Computed values

| Compound | Symmetry | Functional | net magnetic moment μ [μB/atom] |
|---|---|---|---|
| V2Tc2O9 | Immm | r2SCAN+U | 0.00 |